First-principles data

C₆H₁₂ (P2₁/c, No. 14), at 1 GPa by r²SCAN+D3(BJ) (remark: doubtful) -> hole effective mass m_h* harmonically averaged over directions 2.082 m_e
C₂₆H₁₂Se₈ (P1̄, No. 2) by PBEsol+D3 -> hole effective mass m_h* harmonically averaged over directions 2.240 m_e
MgK2SiTeSe3 (Cm), on the lattice of MgTl2SiTeSe3 by PBEsol+SOC (remark: doubtful) -> hole effective mass m_h* harmonically averaged over directions 0.608 m_e
K₂SrCd₂Te₄ (C2/m, No. 12), -2.4% biaxial strain in the (010) plane by r2SCAN meta-GGA (remark: doubtful) -> hole effective mass m_h* harmonically averaged over directions 0.642 m_e